Computed values

Crystal, Space group, System, experiment, Method, Result
antifluorite dilithium telluride, -, -, -, HSE06@PBE, computed smallest direct gap 4.040 eV
GaLi₂Pt, F4̄3m, fixed Li₂PtAl cell, -, PBEsol, density of states within about 0.2 eV of the Fermi level 0.336 states/eV per atom; mean Fermi velocity 8.743 10⁵ m/s
CuNiRu, P3m1, -, -, RPBE, density of states within about 0.2 eV of the Fermi level 1.140 states/eV per atom; mean Fermi velocity 3.082 10⁵ m/s
lead(II) titanate, P4mm, -, -, HSEsol, computed band gap 2.9 eV
GePtZr, F4̄3m, "+2% equibiaxial strain in (111), other strain components zero", -, PBE0@PBE, computed smallest direct gap 2.876 eV
AlBPSb, P3m1, +1.6% uniaxial strain along [0001], -, PBE0, computed band gap 1.9 eV
C15 Pt₂Y, -, -, "band gap = 0 eV (C15, a metal, no gap)", LDA, computed band gap 0.0 eV
NaCl-type strontium monotelluride, -, +2.4% isotropic strain within the (110) plane, -, WC, hole mass (harmonic mean over directions) 0.332 m_e
NaTl-type LiZn, Fd-3m, -, -, PBEsol, density of states within about 0.2 eV of the Fermi level 0.303 states/eV per atom; mean Fermi velocity 10.17 10⁵ m/s; shear modulus (Hill average) 30.16 GPa; Young's modulus (Hill average) 74.83 GPa; elastic constant C11 65.60 GPa; elastic constant C12 39.34 GPa
ScAlN2, R-3m, -1.6% biaxial strain in the (0001) plane, -, PBEsol, "hole mass (harmonic mean over directions) 0.479 m_e; energy relative to the unstrained cell 9.381 meV/atom; mean in-plane stress, positive in tension -9.658 GPa"
As₄BaCd₄Sr, C2/m, -, -, PBEsol, transverse speed of sound in a polycrystal 2.143 km/s; elastic Debye temperature 239.7 K
SrCd, Pm-3m, -, -, PBEsol, "elastic constant C44 23.14 GPa; Drude plasma energy (mean over directions) 4.848 eV; resistivity times mean free path, ρλ (mean over directions) 14.94 10⁻¹⁶ Ω m²; Poisson's ratio (Hill average) 0.240; longitudinal speed of sound in a polycrystal 3.137 km/s; transverse speed of sound in a polycrystal 1.834 km/s"